Simulation summary

formula, symmetry, system, functional, force-theorem Curie point [K]
tetragonal Co₅NiPt₂, "P4/mmm, tetragonal", transition: Curie, "PBE force theorem, Monte Carlo", 1100